compound	symmetry	method	result
hexagonal C<sub>4</sub>H<sub>12</sub>BrP	P6<sub>3</sub>mc	r²SCAN+rVV10 shifted to the HSE06 gap	refractive index at long wavelengths 1.58; electronic permittivity 2.49; refractive index at 589 nm 1.60; birefringence at long wavelengths 0.008; birefringence at 589 nm 0.008; Abbe number 45
hexagonal Zr<sub>4</sub>SbAsP<sub>2</sub>	P-6m2	r²SCAN	electrons per atom (filled shells, As 4s) 1.6; band centre from the Fermi level (filled shells, As 4s) -11.20 eV; electrons per atom (filled shells, As 4p) 3.8; band centre from the Fermi level (filled shells, As 4p) -3.20 eV; electrons per atom (filled shells, P 3p) 3.7; band centre from the Fermi level (filled shells, P 3p) -4.15 eV
tetragonal NbMo<sub>4</sub>Cr	P4/mmm	r²SCAN	wavelength (dip in reflectance) 400 nm; reflectance (dip in reflectance) 56 %
rhombohedral Cs<sub>3</sub>Cu<sub>3</sub>P<sub>2</sub>	R-3m	r²SCAN+rVV10	electron mass (in the ab plane) 0.50 m_e; electron mass (along c) 0.56 m_e
orthorhombic La<sub>5</sub>Sb<sub>4</sub>Te	Immm	r²SCAN+rVV10	nearest neighbours (La–Sb) 3.20 Å; nearest neighbours (La–Te) 3.26 Å
Mg3Au4Al	P4/mmm	r²SCAN	width of hyperbolic range 0.00 eV; mean interband ε2 from 800 to 2500 nm 32
orthorhombic Mg<sub>4</sub>In<sub>2</sub>Ga	Cmcm	r²SCAN	quadrupole coupling size (Ga) 35.4 MHz; highest NQR line (Ga) 19.9 MHz
rhombohedral La<sub>2</sub>ZnNiO<sub>6</sub>	R-3	r²SCAN+U shifted to the HSE06 gap	computed onset above band gap 0.53 eV; onset of direct absorption at 10 per μm 2.87 eV; direct absorption at 589 nm 0.00 per μm; efficiency of an ideal solar cell 0.5 μm thick by direct absorption 7.1 %
monoclinic SrY<sub>2</sub>RhO<sub>6</sub>	P2<sub>1</sub>/c	r²SCAN	volume 13.6 Å³ per atom
Sr2ZrWO6	P-1	r²SCAN+U shifted to the HSE06 gap	computed onset above band gap 1.90 eV; onset of direct absorption at 10 per μm 2.67 eV; direct absorption at 589 nm 0.31 per μm; efficiency of an ideal solar cell 0.5 μm thick by direct absorption 4.8 %
cubic La<sub>3</sub>Co<sub>4</sub>Ga<sub>4</sub>	I-43m	r²SCAN	net moment 0.00 μB per atom
tetragonal SrAg<sub>2</sub>Al<sub>2</sub>	I4/mmm	r²SCAN	width of hyperbolic range 0.00 eV; mean interband ε2 from 800 to 2500 nm 23